According to DFT-r2SCAN, cubic BAs (space group F$\bar{4}$3m, cubic) (tensile axis ∥ [221], all other σ$_{ij}$ = 0) has a min. B-As distance at max. stress (neighbors defined at zero strain) of 2.07 Å and a length of the longest original B–As bond at the stress maximum of 2.37 Å.